Calculated properties

Ca$_{2}$NbSnO$_{6}$ in I4/m, tetragonal, P = 5 GPa | PET-MAD-S 1.6 (machine-learned potential) | volume per atom: 12.2 Å³/atom
MgGe2O5 in Cmcm, at 5 GPa | PBEsol (remark: doubtful) | hole conductivity effective mass (directional harmonic mean): 2.132 m_e
elemental iron (Fe) in I4/mmm, tetragonal, +2.4% [001] uniaxial strain, lateral dimensions fixed | PBE | mean nearest-neighbor separation: 2.421 Å | shortest bond length from Fe to its first coordination sphere: 2.421 Å | longest Fe bond length in the first coordination shell: 2.547 Å
Cr3Ga in Pm-3n | PBE | D$_{calc}$: 7.744 g/cm³ | mean nearest-neighbor separation: 2.364 Å | a: 4.592 Å | average Cr-site bond length (14 nearest neighbors): 2.668 Å [measured: a = 4.645 Å (Cr3Si type)]